Calculated properties

Ta₅Mo (space group Cmmm, orthorhombic), pressurized to 12 GPa; PBEsol; density of electronic states g(E) within roughly 0.2 eV on either side of the Fermi level 1.055 states/eV per atom
Ir₂BC₃ (space group Fmm2, orthorhombic); HSE12s; density of electronic states g(E) within roughly 0.4 eV on either side of the Fermi level 0.105 states/eV per atom